First-principles data

Crystal & Space group & System & Theory & Remark & Result \\
\hline
Al5PSbAs3 & P1 & neutral vacant Al site (VAl) (next to 2 As and 2 P), 30-atom cell, from the pure elements & PBEsol & - & defect formation enthalpy ΔH_f 4.03 eV \\
wurtzite aluminum nitride & P63mc & Ge-on-Al substitution (GeAl), under -1.5% of biaxial strain in the (0001) plane, 1 in 18 & PBE & - & ΔE_sub 4.95 eV \\
ordered In0.5Ga0.5S & P-6m2 & neutral antisite Ga on the In sublattice (GaIn), 32-atom cell & LDA & doubtful & calculated width of the largest electronic gap close to E_F 0.755 eV \\
LaZn2AlAs & P4/nmm & Cd-on-Zn substitution (CdZn) (4-fold site), 25% Cd & PBE+D4 & - & N(E) within ~0.4 eV of E_F 0.334 states/eV per atom \\
B-tantala & - & (001) surface, 10.7 Å film & HSEsol & - & valence band maximum below the vacuum level 9.53 eV \\
BaCaF2Cl2 & P4mm & S-on-Cl substitution (SCl) (13-fold site), 25% S & PBEsol0 & - & calculated width of the largest electronic gap close to E_F 2.866 eV; calculated energy gap between occupied and unoccupied states 2.332 eV; net magnetic moment of the simulation cell (spin only) 1 μB; largest atomic spin magnetic moment 0.448 μB \\
ordered Si0.5Ge0.5 & R-3m & Sb-on-Ge substitution (SbGe), 1 in 14 & optB88-vdW & doubtful: it includes the strain energy of another functional's geometry & ΔE_sub 1.03 eV \\
GaAl2As3 & I-4m2 & (100) surface, 6.0 Å film & HSE06@PBE & - & electron affinity (EA) 4.77 eV \\
In2Ga2MgCdO8 & Pm & - & PBEsol & - & formation energy from the elements -1.84 eV atom⁻¹ \\
HfZr3NbN5 & Cm & neutral vacant Zr site (VZr) (site 3 of 3), 30-atom cell, from the pure elements & PBEsol & - & defect formation enthalpy ΔH_f 3.06 eV \\
LiFeP & P4/nmm & (100) surface, 7.3 Å film & WC & doubtful & workfunction 4.26 eV \\
Li2HfF6 (lithium hexafluorohafnate) & P-31m & - & PBE & - & formation energy from the elements -3.48 eV atom⁻¹ \\